First-principles data

HfRhNiCu [Pmmm] / PET-OMat-S (machine-learned potential) / arithmetic mean of the Voigt and Reuss shear moduli 85.69 GPa / E_VRH 221.7 GPa / Poisson's ratio (Voigt–Reuss–Hill average) 0.293 / longitudinal sound velocity v_l (polycrystalline) 4.962 km/s / v_t (polycrystal) 2.682 km/s / elastic-constant Debye temperature T_D 369.2 K
Cd8SeTe7 [#111] / hybrid DFT (HSE06) / computed lowest direct bandgap 1.579 eV
beryllium monoxide [#87] / DFT (r2SCAN) / computed lowest direct bandgap 7.187 eV [experimental value: BeO (P63mc): band gap = 10.4 eV]
InAl4P4Sb [#160], -1.5% uniaxial strain along [11-20] / PET-OMat-S (machine-learned potential) / average volume per atom 23.4 Å^3/atom